First-principles data

Task: estimate the r2SCAN with independent particles and HSE06's gap result for Mg₆Ca₂SrN₆ (P3̄m1, No. 164).
Answer: electronic permittivity by independent particles 4.92, Abbe number 13.3, spread of the onset of absorption between polarisations 0.07 eV, limiting solar efficiency of a film 500 nm thick 3.1 % and absorption coefficient at 589 nm 0.00 per μm

Q: What does an independent-particle absorption spectrum (r2SCAN, shifted to HSE06's gap) give for SbSeBr (Pnma, No. 62)?
A: The electronic permittivity by independent particles is 9.22, the spread of the onset of absorption between polarisations is 0.22 eV and the theoretical height of the onset of absorption above the band gap is 0.36 eV.

Task: estimate the r2SCAN+rVV10 with independent particles and r2SCAN+rVV10's gap result for PtRb₂As₂ (Cmcm, No. 63).
Answer: electronic permittivity by independent particles 9.42 and spread of the onset of absorption between polarisations 0.14 eV

Q: What does r2SCAN+rVV10 with independent particles and HSE06's gap give for BaCu2S2 (I4/mmm)?
A: The electronic permittivity by independent particles is 7.69, the spread of the onset of absorption between polarisations is 0.43 eV, the limiting solar efficiency of a film 500 nm thick is 32.6 % and the absorption coefficient at 589 nm is 4.14 per μm.

Q: What does r2SCAN with independent particles and r2SCAN's gap give for LaAgOTe (P4/nmm, No. 129)?
A: The electronic permittivity by independent particles is 7.86 and the spread of the onset of absorption between polarisations is 0.59 eV.

Q: What does r2SCAN+rVV10 with independent particles and G0W0's gap give for MgTiCl6 (R-3)?
A: The electronic permittivity by independent particles is 4.12, the Abbe number is 14.5, the spread of the onset of absorption between polarisations is 0.09 eV, the limiting solar efficiency of a film 500 nm thick is 0.1 % and the absorption coefficient at 230 nm is 36.56 per μm.

Task: estimate the an independent-particle absorption spectrum (r2SCAN, shifted to HSE06's gap) result for KAg3O2 (Ibam).
Answer: electronic permittivity by independent particles 5.13, long-wave birefringence by independent particles 0.088, long-wave refractive index by independent particles 2.27, spread of the onset of absorption between polarisations 0.45 eV and theoretical height of the onset of absorption above the band gap 0.89 eV

Task: estimate the r2SCAN+rVV10 with independent particles and G0W0's gap result for MgZrBr4Cl2 (C2).
Answer: electronic permittivity by independent particles 3.39, Abbe number 31.2, spread of the onset of absorption between polarisations 0.24 eV and limiting solar efficiency of a film 500 nm thick 0.0 %

Task: estimate the an independent-particle absorption spectrum (r2SCAN, shifted to HSE06's gap) result for CuKH₃ (I4/mmm, No. 139).
Answer: electronic permittivity by independent particles 9.85, long-wave birefringence by independent particles 1.531, long-wave refractive index by independent particles 3.14, spread of the onset of absorption between polarisations 0.61 eV and theoretical height of the onset of absorption above the band gap 0.09 eV

Q: What does r2SCAN with independent particles and HSE06's gap give for SnRb₃P₃S₈ (Cmcm, No. 63)?
A: The electronic permittivity by independent particles is 4.92, the spread of the onset of absorption between polarisations is 0.38 eV, the limiting solar efficiency of a film 500 nm thick is 9.6 % and the absorption coefficient at 589 nm is 0.00 per μm.

Task: estimate the r2SCAN+rVV10 with independent particles and HSE06's gap result for TeI (C2/m, No. 12).
Answer: electronic permittivity by independent particles 12.10, spread of the onset of absorption between polarisations 0.54 eV, limiting solar efficiency of a film 500 nm thick 22.0 % and absorption coefficient at 589 nm 32.85 per μm
In the lab, TeI (α, P-1) shows an electronic permittivity of 12.

Q: What does r2SCAN+rVV10 with independent particles and HSE06's gap give for Zn₂NCl (Pna2₁, No. 33)?
A: The electronic permittivity by independent particles is 4.22, the Abbe number is 24.5, the spread of the onset of absorption between polarisations is 0.10 eV and the absorption coefficient at 589 nm is 0.00 per μm.

Q: What does r2SCAN+D4 with independent particles and r2SCAN+D4's gap give for ordered W₀.₅Mo₀.₅Se₂ (Pmma, No. 51)?
A: The electronic permittivity by independent particles is 13.23 and the spread of the onset of absorption between polarisations is 0.84 eV.

Q: What does r2SCAN with independent particles and HSE06's gap give for InF (Pbcm)?
A: The electronic permittivity by independent particles is 6.77, the spread of the onset of absorption between polarisations is 0.14 eV, the limiting solar efficiency of a film 500 nm thick is 6.7 % and the absorption coefficient at 589 nm is 0.13 per μm.

Q: What does r2SCAN+rVV10 with independent particles and HSE06's gap give for InI (Pm3̄m, No. 221)?
A: The electronic permittivity by independent particles is 8.01, the spread of the onset of absorption between polarisations is 0.00 eV, the limiting solar efficiency of a film 30 nm thick is 4.8 % and the absorption coefficient at 589 nm is 3.54 per μm.
Experimentally, InI (Cmcm) has an electronic permittivity of 7.7.

Q: What does r2SCAN+rVV10 with independent particles and HSE06's gap give for Ga3AlSb4 (I-42m)?
A: The electronic permittivity by independent particles is 12.53, the spread of the onset of absorption between polarisations is 0.01 eV and the absorption coefficient at 589 nm is 7.40 per μm.

Q: What does r2SCAN+rVV10 with independent particles and HSE06's gap give for fluorite CdF₂?
A: The electronic permittivity by independent particles is 2.53, the Abbe number is 68.0, the spread of the onset of absorption between polarisations is 0.00 eV, the limiting solar efficiency of a film 500 nm thick is 0.0 % and the absorption coefficient at 589 nm is 0.00 per μm.
In experiments on it, the electronic permittivity is 2.4 (fluorite, 80 K).

Task: estimate the r2SCAN with independent particles and HSE06's gap result for orthorhombic TiCdO₃ (Pnma, No. 62).
Answer: electronic permittivity by independent particles 5.59, Abbe number 16.9, spread of the onset of absorption between polarisations 0.08 eV and absorption coefficient at 589 nm 0.00 per μm

Q: What does r2SCAN with independent particles and HSE06's gap give for CuYS₂ (Pnma, No. 62)?
A: The electronic permittivity by independent particles is 6.60, the spread of the onset of absorption between polarisations is 0.09 eV, the limiting solar efficiency of a film 500 nm thick is 4.8 % and the absorption coefficient at 589 nm is 0.00 per μm.

Task: estimate the r2SCAN+rVV10 with independent particles and r2SCAN+rVV10's gap result for SnInLiSe₄ (I4̄, No. 82).
Answer: electronic permittivity by independent particles 7.00 and spread of the onset of absorption between polarisations 0.03 eV

Task: estimate the r2SCAN with independent particles and HSE06's gap result for NbBO4 (I41/amd).
Answer: electronic permittivity by independent particles 4.99, Abbe number 27.1, spread of the onset of absorption between polarisations 0.20 eV, limiting solar efficiency of a film 500 nm thick 0.0 % and absorption coefficient at 589 nm 0.00 per μm

Q: What does PBE with independent particles and HSE06's gap give for NbSr₂N₃ (Cmc2₁, No. 36) (gap: HSE06, wavelength: 589, thickness: 500)?
A: The electronic permittivity by independent particles is 5.45.

Q: What does r2SCAN+rVV10 with independent particles and HSE06's gap give for SbTeI (P3m1)?
A: The electronic permittivity by independent particles is 13.84, the spread of the onset of absorption between polarisations is 0.03 eV and the absorption coefficient at 589 nm is 28.80 per μm.

Task: estimate the r2SCAN+rVV10 with independent particles and HSE06's gap result for Rb₂O₂ (Immm, No. 71).
Answer: electronic permittivity by independent particles 2.62, Abbe number 33.1, spread of the onset of absorption between polarisations 0.58 eV and absorption coefficient at 589 nm 0.00 per μm